Simulation summary

| crystal | method | remark | result | experiment |
|---|---|---|---|---|
| cubic PbSe(100) on hexagonal BeO(10-10) | r2SCAN+rVV10 | - | ideal work of separation (W<sub>sep</sub>) 0.750 J/m2; shortest film–substrate distance 2.52 Å; interface dipole -0.164 eV | - |
| tetragonal InGaSb<sub>2</sub>(100) [zincblende (110)] on tetragonal ZnSiAs<sub>2</sub>(110) | r2SCAN+rVV10 | - | ideal work of separation (W<sub>sep</sub>) 0.790 J/m2; shortest film–substrate distance 2.39 Å; interface dipole -0.579 eV | - |
| hexagonal SrAg<sub>5</sub>(0001) on L12 ThRh<sub>3</sub>(111) | r2SCAN+rVV10 | - | ideal work of separation (W<sub>sep</sub>) 2.60 J/m2; shortest film–substrate distance 2.70 Å; contact potential 0.219 eV | - |
| rhombohedral LiRhO<sub>2</sub>(0001) on tetragonal CuGaS<sub>2</sub>(101) | r2SCAN+rVV10 | - | ideal work of separation (W<sub>sep</sub>) 0.490 J/m2; shortest film–substrate distance 1.92 Å; interface dipole -1.55 eV | - |
| orthorhombic InGaN<sub>2</sub>(100) [wurtzite (11-20)] on monoclinic V<sub>2</sub>Se<sub>9</sub>(110) | r2SCAN+rVV10 | - | ideal work of separation (W<sub>sep</sub>) 0.984 J/m2; shortest film–substrate distance 1.70 Å; interface dipole -0.316 eV | - |
| tetragonal AlGaAs<sub>2</sub>(100) [zincblende (110)] on cubic Ge(110) | r2SCAN+rVV10 | - | ideal work of separation (W<sub>sep</sub>) 2.14 J/m2; shortest film–substrate distance 2.47 Å; interface dipole -0.288 eV | - |
| cubic CdTe(110) on zircon-type CaCrO<sub>4</sub>(100) | r2SCAN+rVV10 | - | ideal work of separation (W<sub>sep</sub>) 0.437 J/m2; shortest film–substrate distance 2.38 Å; interface dipole 0.0637 eV | - |
| fcc Cu(110) on tetragonal W<sub>5</sub>Si<sub>3</sub>(110) | r2SCAN+rVV10 | - | ideal work of separation (W<sub>sep</sub>) 4.31 J/m2; shortest film–substrate distance 2.30 Å; contact potential -0.199 eV | - |
| MoSi2-type TaNi<sub>2</sub>(001) on hexagonal NbSi<sub>2</sub>(10-10) | r2SCAN+rVV10 | - | ideal work of separation (W<sub>sep</sub>) 4.57 J/m2; shortest film–substrate distance 2.15 Å; contact potential 0.731 eV | - |
| orthorhombic SiSe<sub>2</sub>(010) on hexagonal MoTe<sub>2</sub>(0001) | r2SCAN+rVV10 | - | ideal work of separation (W<sub>sep</sub>) 0.200 J/m2; shortest film–substrate distance 3.85 Å; interface dipole -0.128 eV | - |
| fcc Al(111) on tetragonal Sr<sub>4</sub>As<sub>2</sub>O(101) | r2SCAN+rVV10 | this method failed a lab check: work of separation | ideal work of separation (W<sub>sep</sub>) 1.00 J/m2 | - |
| CrB-type TaB(001) on tetragonal Sr<sub>2</sub>Nb<sub>5</sub>O<sub>9</sub>(001) | r2SCAN+rVV10 | - | ideal work of separation (W<sub>sep</sub>) 2.76 J/m2; shortest film–substrate distance 2.09 Å; contact potential 0.699 eV | - |
| hexagonal WC(10-10) on cubic TaC(100) | r2SCAN+rVV10 | - | ideal work of separation (W<sub>sep</sub>) 2.45 J/m2; shortest film–substrate distance 1.57 Å; contact potential 1.86 eV | - |
| Fm-3m K2O(111) on F-43m GaAs(111)B, fit 2 | r2SCAN+rVV10 | - | ideal work of separation (W<sub>sep</sub>) 1.36 J/m2; shortest film–substrate distance 1.78 Å; interface dipole -2.98 eV | - |
| trigonal Ge<sub>2</sub>Sb<sub>2</sub>Te<sub>5</sub>(0001) on monoclinic AlNbO<sub>4</sub>(001) | r2SCAN+rVV10 | - | ideal work of separation (W<sub>sep</sub>) 0.287 J/m2; shortest film–substrate distance 3.43 Å; interface dipole 0.00455 eV | - |
| Ag(111) on top of corundum-structured Al<sub>2</sub>O<sub>3</sub>(11−20) | r2SCAN+rVV10 | this method failed a lab check: a work of adhesion's change between two substrates | separation work 0.740 J/m2; adhesion work (no more than twice the surface energy of the metal) 0.742 J/m2; equilibrium wetting angle θ<sub>eq</sub> 114 deg | Ag on Al2O3: work of adhesion = 0.323 J/m² (liquid metal, at metal's melting point) |
| orthorhombic OsP<sub>2</sub>(101) on rock-salt MgO(100) | r2SCAN+rVV10 | - | ideal work of separation (W<sub>sep</sub>) 0.851 J/m2; shortest film–substrate distance 2.65 Å; interface dipole 1.58 eV | - |
| rhombohedral MgPdF<sub>6</sub>(01-12) on orthorhombic SrSi<sub>6</sub>N<sub>8</sub>(010) | r2SCAN+rVV10 | - | ideal work of separation (W<sub>sep</sub>) 3.70 J/m2; shortest film–substrate distance 1.60 Å; interface dipole 1.39 eV | - |
| TiSi<sub>2</sub>(010) (Fddd) on fcc Al(111) | r2SCAN+rVV10 | - | ideal work of separation (W<sub>sep</sub>) 2.53 J/m2; shortest film–substrate distance 2.49 Å; contact potential 0.471 eV | - |
| rock-salt MgO(100) on monoclinic HfSe<sub>3</sub>(001) | r2SCAN+rVV10 | - | ideal work of separation (W<sub>sep</sub>) 0.339 J/m2; shortest film–substrate distance 3.20 Å; interface dipole -0.0697 eV | - |
| cubic BaF<sub>2</sub>(110) on monoclinic BaBiO<sub>3</sub>(111) | r2SCAN+rVV10 | - | ideal work of separation (W<sub>sep</sub>) 0.694 J/m2; shortest film–substrate distance 2.54 Å; interface dipole -1.89 eV | - |
| tetragonal Ba<sub>2</sub>HfS<sub>4</sub>(110) on tetragonal CuInSe<sub>2</sub>(101) | r2SCAN+rVV10 | - | ideal work of separation (W<sub>sep</sub>) 0.655 J/m2; shortest film–substrate distance 2.48 Å; interface dipole -0.639 eV | - |
| cubic Sc<sub>3</sub>InN(100) on cubic CsCl(110) | r2SCAN+rVV10 | this method failed a lab check: work of separation | ideal work of separation (W<sub>sep</sub>) 0.382 J/m2 | - |
| rhombohedral RbErS<sub>2</sub>(0001) on rhombohedral Al<sub>2</sub>O<sub>3</sub>(0001) | r2SCAN+rVV10 | - | ideal work of separation (W<sub>sep</sub>) 0.485 J/m2; shortest film–substrate distance 2.51 Å; interface dipole -2.68 eV | - |